Computed values

Compound & Space group & System & Theory & Work function [eV] \\
\hline
Nb$_5$V(1 1 0) surface & C2/m & 6.1 Å film & DFT-LDA & 3.31 \\